Calculated properties

[r2SCAN] potassium sodium copper oxide KNa2CuO2 (I4mm, no. 107): 3p orbital population per K atom (occupied states) = 6.0, occupied K 3p band center relative to the valence band maximum = -14.55 eV, 3d orbital population per Cu atom (occupied states) = 9.5, occupied Cu 3d band center relative to the valence band maximum = -1.77 eV, 2p orbital population per O atom (occupied states) = 5.3, occupied O 2p band center relative to the valence band maximum = -2.46 eV